1. F18Ge2SnSr3 in Immm: r²SCAN energy of mixing from SrSnF6 and SrGeF6 in the Fm-3m structure 4.140 meV/atom